Formula; Space group; System; Theory; Remark; Result
monoclinic ZnP2S6; C2/c; Zn-site In, at the allowed chemical potentials that minimize its formation energy; r²SCAN with HSE06 band edges; further charges may be stable; ΔHf (EF = E_VBM + Eg/2) 0.81 eV
rhombohedral AgBiSe2; -; Se-site F, at the allowed chemical potentials that minimize its formation energy; r²SCAN with HSE06 band edges; -; ΔHf (EF = E_VBM + Eg/2) 0.90 eV
Al2Mo3O12; Pbcn; O vacancy, site 8d at 0.24 0.18 0.49, in the growth that favours it most; r²SCAN with HSE06 band edges; -; "formation energy E_f of the defect with charge +2 for a Fermi level at the top of the valence band -3.58 eV; formation energy E_f of the defect with charge +1 for a Fermi level at the top of the valence band -0.90 eV; formation energy E_f of the defect with charge 0 for a Fermi level at the top of the valence band 3.41 eV"
Cu2MnTi3S8; R-3m; (0001) surface, ending in half a plane of Mn over Cu; DFT-r2SCAN; -; Δz of surface Mn (positive away from the slab center) -0.49 Å
triclinic C4H14F2N2O10P2U2(001); P-1; outermost layer H (out of NHF), subsurface NF (out of NHF) and H; r²SCAN+rVV10; -; average surface stress (fxx + fyy)/2 (positive in tension) 0.0 N/m
hexagonal Er5NiPb3 intermetallic; P63/mcm; (10-11) surface plane, outermost layer half a layer of Er2Ni, subsurface Pb; DFT-r2SCAN; -; "Δz of surface Er (positive away from the slab center) -0.38 Å; Δz of surface Ni (positive away from the slab center) -0.10 Å"
tetragonal yttrium zirconium arsenide YZrAs(103); I4/mmm; outermost layer half a layer of Zr, subsurface As; DFT-r2SCAN; -; electron work function 3.65 eV
monoclinic Zn(BF4)2(100); C2/c; outermost layer F, subsurface F and BF, from the bulk band edges; DFT-HSE06; -; electron affinity 2.81 eV
tetragonal neodymium cadmium germanide Nd2CdGe2(110); P4/mbm; outermost layer Ge, subsurface Nd2Ge2; DFT-r2SCAN; -; electron work function 4.19 eV
trigonal mercury cadmium telluride HgCdTe2; P3m1; Te vacancy, 1b site at fractional coordinates 1/3, 2/3, 0.87, optimal growth conditions for forming this defect; r²SCAN+rVV10 with HSE06 band edges; further charges may be stable; "formation energy E_f of the defect with charge +2 for a Fermi level at the top of the valence band 0.68 eV; formation energy E_f of the defect with charge 0 for a Fermi level at the top of the valence band 1.27 eV"
thiospinel FeSc2S4(111); -; outermost layer half a layer of Sc, subsurface Fe; DFT-r2SCAN; -; surface formation energy 0.73 J m⁻²
K2(OH)Br; P21/m; H vacancy; r²SCAN with HSE06 band edges; further charges may be stable; 300 K emission peak width (FWHM) for capture of a VBM hole by the -1 charge state 0.57 eV
B1 SrS(210); -; outermost layer SrS, subsurface SrS, from the bulk band edges; r²SCAN+rVV10; -; ionization potential (IP) 4.88 eV
trigonal silver gallium aluminum oxide Ag2GaAlO4; P-3m1; Ga-on-Ag antisite defect, atomic chemical potentials pinned by the products of host decomposition; r²SCAN with HSE06 band edges; further charges may be stable; ΔHf (EF = E_VBM + Eg/2) 3.71 eV
zinc-blende BAs; -; B-site Si complexed with a B vacancy; DFT-r2SCAN; -; "(+1/0) thermodynamic transition level above the valence band edge 0.00 eV; (0/-1) thermodynamic transition level above the valence band edge 0.58 eV; (-1/-2) thermodynamic transition level above the valence band edge 0.91 eV"
tetragonal copper indium gallium telluride Cu2InGaTe4(110); I-4; outermost layer Te, subsurface CuGa, from the bulk band edges; r²SCAN+rVV10; -; electron affinity 4.16 eV
hexagonal niobium vanadium sulfide Nb3VS6(10-10); P6322; outermost layer half a layer of Nb2S4, subsurface Nb2VS4; DFT-r2SCAN; -; average surface stress (fxx + fyy)/2 (positive in tension) 0.1 N/m
CH10AlFN2O6P2; Cmcm; Mg on Al's site; r²SCAN+rVV10 with HSE06 band edges; further charges may be stable; "0–0 transition energy for electron capture starting from charge state 0 5.18 eV; relaxation energy E_rel (electron capture, initial charge 0) 1.43 eV; avg. phonon energy (e⁻ capture at q = 0) 112 meV; lower-bound estimate of the Huang–Rhys parameter S for electron trapping in charge state 0 12.7; classical ΔEb for nonradiative electron capture at charge 0 2.45 eV; emission maximum assuming radiative electron capture by a center of charge 0 3.75 eV"
MgAl2SiN4; I-42m; neutral Si vacancy, Si-rich; DFT-r2SCAN; -; formation energy E_f 11.62 eV
orthorhombic calcium bismuth oxide Ca3Bi2O7(110); Cmc21; outermost layer O, subsurface Ca (out of CaO) and O; DFT-r2SCAN; -; average surface stress (fxx + fyy)/2 (positive in tension) 1.1 N/m
orthorhombic barium zinc oxide BaZn2O3; Immm; H in an interstitial position; r²SCAN with HSE06 band edges; -; "(+1/-1) thermodynamic transition level above the valence band edge 2.85 eV; (+1/-1) thermodynamic transition level below the conduction band edge 0.31 eV"
Sc2GeTe4; C2/m; (100) surface, ending in half a plane of Ge over Te; r²SCAN+rVV10; -; Δz of surface Ge (positive away from the slab center) -0.43 Å
BaCaGa4O8; Imm2; (100) surface, ending in O over Ga2O2, from the bulk band edges; DFT-HSE06; -; ionization potential (IP) 7.75 eV
cubic bismuth cobalt selenide BiCoSe; P213; Co vacancy, at the allowed chemical potentials that minimize its formation energy; r²SCAN with HSE06 band edges; further charges may be stable; formation energy E_f of the defect with charge -3 for a Fermi level at the top of the valence band 3.23 eV